Calculated properties

Within PBEsol, La2RuAlO6 in P4/mmm (at 8 GPa) is found to have a volume of 11.0 Å^3/atom. TaWN2 in P-6m2 was studied in LDA, where its density of electronic states g(E) within roughly 0.2 eV on either side of the Fermi level equals 0.394 states/eV per atom and its average Fermi velocity equals 5.822 10⁵ m/s. Within SevenNet-0 (machine-learned potential), MnFe3 in P-6m2 is found to have a total-energy difference E − E_Cmmm of -96.50 meV per atom. Within PBE, In2MoO6 in P4_2/mnm is found to have an elastic modulus C13 of 114.8 GPa, an elastic modulus C33 of 332.4 GPa, an elastic modulus C44 of 59.46 GPa, a Hill-averaged Poisson ratio of 0.319, a speed of sound (longitudinal, polycrystalline) of 6.397 km/s and a S-wave velocity of the polycrystalline material of 3.298 km/s. Within r²SCAN+rVV10, Si7C9 in Pmm2 (at 2 GPa) is found to have a d_max from C to its first coordination shell of 1.713 angstrom and a volumetric strain of -4.602 %. In2GaNSb2 in P3m1 was studied in HSEsol, where its theoretical band-gap energy equals 0.00 eV. Within PET-OMAD-S (machine-learned potential), ordered Sb0.5P1.5In in P-6m2 is found to have a formation enthalpy of 0.11 eV per atom. Within PBE, aluminum niobate in Cmmm (-1% biaxial strain in the (001) plane) (remark: without LO-TO splitting) is found to have a highest phonon wavenumber at q = 0 (without LO–TO splitting) of 822 cm-1. AuGa2 in P4/mmm was studied in PBE (remark: without LO-TO splitting), where its highest phonon wavenumber at q = 0 (without LO–TO splitting) equals 227 cm-1. Within PET-OMat-S (machine-learned potential), ordered Hg0.5Zn0.5Se0.5Te0.5 in P3m1 (+3% biaxial strain in the (11-20) plane) is found to have a wavenumber of the lowest-lying optical phonon at the Brillouin zone centre (negative if imaginary) of 30.22 cm-1. Within PBEsol, LaCoMnSi2 in I-4m2 is found to have a formation enthalpy of -0.67 eV per atom. L10 NiFe in P4/mmm was studied in MACE-MPA-0 (machine-learned potential), where its GH equals 86.87 GPa, its modulus of elasticity (Hill average) equals 224.4 GPa, its elastic modulus C11 equals 313.1 GPa, its elastic modulus C12 equals 80.23 GPa, its elastic modulus C13 equals 131.3 GPa and its elastic modulus C33 equals 308.0 GPa.